DFT results

Task: estimate the DFT-r2SCAN result for an isolated [111] nanowire with a diameter of 0.96 nm, made of ruthenium aluminide [Pm-3m, no. 221] (28 atoms per unit cell, composition Al14Ru14) (remark: this method missed its lab check on elements' work functions; magnetic here, unlike the bulk, perhaps spuriously).
Answer: Φ 4.52 eV

Task: estimate the ωB97X-D3(BJ) result for the reactant complex of the gas-phase reaction Hf(CH3O)3Cp + Si(OH)(CH3)(OSiH3)2 → Hf(OSi(CH3)(OSiH3)2)(CH3O)2Cp + CH3OH (singlet; second reactant: a molecular model of a silanol beside a methyl; surface modeled: a low-k organosilicate).
Answer: r(H–O) for the bond made in the reaction 1.80 Å and Mayer bond order (MBO) of the H–O bond created during the reaction 0.07

Task: estimate the PBE0-D3(BJ)//ωB97X-D3(BJ) result for the gas-phase dissociative ionization e⁻ + AlCl2(NEt2) → AlCl2⁺ + NEt2 + 2 e⁻ (remark: not checked against measurements).
Answer: minimum energy thermochemically required for the reaction at 0 K 11.67 eV

Task: estimate the DFT-r2SCAN result for N_O in amorphous In-Ga-Zn-O (In:Ga:Zn = 5:1:3) (charge q = -1, nitride species, bond distances in Å: N-Zn 1.88, N-In 2.09, N-In 2.14, N-In 2.25) (remark: a learned potential made the glass).
Answer: highest harmonic LVM wavenumber of the defect in a rigid host 693 cm-1 and Bader charge of that N -1.48 e

Task: estimate the DFT-r2SCAN result for an O atom (bonded to 2 In and 2 Zn; 3.27 Å from the defect) at an O vacancy (charge 0; the missing O was bonded to 2 In and 2 Zn; nearest metals In at 1.5 Å, Zn at 1.9 Å, In at 2.6 Å, Zn at 3.0 Å and Zn at 3.0 Å) in amorphous ternary oxide containing indium and zinc in a mole ratio of 1 to 2 (remark: not checked against measurements; a learned potential made the glass; with the core hole its sign may differ).
Answer: initial-state O 1s core-level binding energy shift relative to the O average in the defect-free film -0.08 eV and initial-state O 1s core-level binding energy shift relative to the same atom in the defect-free structure 0.07 eV

Q: What does r²SCAN+rVV10 give for a substrate-free ZrO2 film 2 cation layers thick, cut parallel to the (010) plane of the non-polar Pbcn crystal (indices defined for lattice constants 5.0, 5.6, 5.2 Å, nothing adsorbed) (remark: not checked against measurements)?
A: The E(parent bulk) − E(monoclinic P21/c bulk) is 142.5 meV per cation.

Q: What does LAK ΔSCF on r²SCAN geometries give for an O atom (of a hydroxyl; neighbours Ga at 1.89 Å (which has 4 O), Zn at 2.15 Å (5 O); H at 0.967 Å; 0.97 Å from the defect) at interstitial H (charge +1; as a hydroxyl; nearest metals Ga at 2.3 Å, Zn at 2.6 Å, Ga at 2.9 Å, In at 3.1 Å and Ga at 3.2 Å) in amorphous mixed oxide of indium, gallium and zinc in the atomic proportions 2:2:1 (remark: a learned potential made the glass; includes a lasting rearrangement of the glass; without the cell's charged background, about 0.2 eV higher per unit of positive charge)?
A: The O 1s core-level binding energy shift relative to the O average in the defect-free film is 1.87 eV.

Q: What does r²SCAN+rVV10 give for HfCl4 adsorbate on a fluorinated wz-ZnO(0001) slab with 5.6 bridging F per nm² (non-dissociative adsorption, θ = 0.92 nm⁻²) (remark: not checked against measurements; the slab has an unscreened polarization field; a bond of the surface opens)?
A: The electronic adsorption energy ΔE_ads, exothermic negative is -2.99 eV.

Q: What does r²SCAN+rVV10 give for one Zr atom on substrate-free monolayer 1H-MoS2 with an isolated O_S point defect in the top S sublayer (remark: not checked against measurements; from below, a trap on the path costs more to leave; assumes that the spin changes freely)?
A: The through-sheet diffusion barrier from above, starting at the landing site is 3.10 eV and the through-layer migration barrier for an atom landing on the lower face, relative to its landing site is 1.83 eV.

Q: What does transition-state theory on rev-vdW-DF2//r²SCAN+rVV10 give for the reaction Ru(tmm)(CO)3 → Ru(tmm)(CO)2* + CO (Ru(tmm)(CO)3 = tricarbonyl(trimethylenemethane)ruthenium) at a full inhibitor layer of tris(dimethylamino)(methyl)silane (bound by SiMe(NMe2)3 + H* → SiC5H15N2* + C2H7N; 0.7 per nm²) on methylated amorphous SiO2 (a model of SiOCH), with 2.8 Si-CH3 and 1.4 OH per nm² (1.45 nm² cell, gas at 10 Pa) (remark: not checked against measurements; one patch of a glass that a learned potential made; the slab may have a lower form; with estimated vibrations)?
A: The activation energy for reaction out of the adsorbed state from the Arrhenius equation at 250 °C is 1.92 eV, the log10(k/s⁻¹) from the adsorbed state at 250 °C is -5.4, the log kb (base 10, backward reaction, s⁻¹) at 250 °C is 10.6, the Ea for desorption of the gaseous product (Arrhenius, 250 °C) is 0.19 eV, the base-10 logarithm of the product desorption rate constant in s⁻¹ at 250 °C is 12.2 and the log10 of the reactive sticking coefficient at 250 °C is -19.3.

Q: What does ωB97M-V//r²SCAN+rVV10 give for W(NtBu)2(NMe2)2 adsorbed on bare bixbyite In2O3(111) (non-dissociative adsorption, θ = 0.56 nm⁻²) (remark: not checked against measurements)?
A: The electronic adsorption energy ΔE_ads, exothermic negative is -2.87 eV.

Task: estimate the ωB97X-D3(BJ) result for gaseous 4-MeOC6H4NH2⁺ (doublet, cation of: 4-methoxyaniline).
Answer: net charge on the NH2 group from Hirshfeld population analysis 0.29 e, lowest Hirshfeld charge on any C atom not bonded to H 0.10 e, highest Hirshfeld atomic charge of any C without C–H bonds 0.14 e, least positive Hirshfeld partial charge among the CH groups 0.06 e, most positive CH group charge (Hirshfeld) 0.09 e and Hirshfeld charge of the oxygen atom -0.07 e